Calculated properties

reaction of Al(CH<sub>3</sub>CH(CH<sub>2</sub>)CH<sub>3</sub>)3Cl* with Rh(PF<sub>3</sub>)<sub>2</sub>* to give Al(CH<sub>3</sub>CH(CH<sub>2</sub>)CH<sub>3</sub>)2Cl* and Rh(CH<sub>3</sub>CH(CH<sub>2</sub>)CH<sub>3</sub>)(PF<sub>3</sub>)<sub>2</sub>* on the Al/Rh-terminated (110) surface of RhAl by harmonic transition-state theory on RPBE//rev-vdW-DF2 (remark: an adsorbate has partly split) → log10 of the backward rate constant in s⁻¹ (300 °C, per site at unit coverages) -0.9
surface step SiI<sub>3</sub>OC(CH<sub>3</sub>)(CHC(CH<sub>3</sub>)(O))* → acac* + SiI<sub>3</sub>* on the Co/Si-terminated CoSi(100) surface, acac: acetylacetonate by harmonic transition-state theory on rev-vdW-DF2 (remark: this method missed its lab check on barriers; only an estimate, as no saddle converged; further bonds break past the saddle) → log10 of the backward rate constant in s⁻¹ (300 °C, per site at unit coverages) -2.7, log10 of the reaction probability per collision from the gas (300 °C) 0.0
reaction Ru(chd)(CO)3* → Ru(CO)3* + chd* on Ru/Si-terminated CsCl-type RuSi(110), chd: 1,3-cyclohexadiene by harmonic transition-state theory on RPBE//rev-vdW-DF2 (remark: the path may rise further; only an estimate, as no saddle converged) → log10 of the backward rate constant in s⁻¹ (300 °C, per site at unit coverages) 0.3, log10 of the reaction probability per collision from the gas (300 °C) -14.4
breakdown of MoO<sub>2</sub>(C<sub>2</sub>H<sub>5</sub>)I already adsorbed on molybdenum (110) into MoO<sub>2</sub>I* and C<sub>2</sub>H<sub>5</sub>* by harmonic transition-state theory on RPBE//rev-vdW-DF2 (remark: a bond is so stretched that an adsorbate may be little more than its pieces) → log10 of the backward rate constant in s⁻¹ (300 °C, per site at unit coverages) 5.2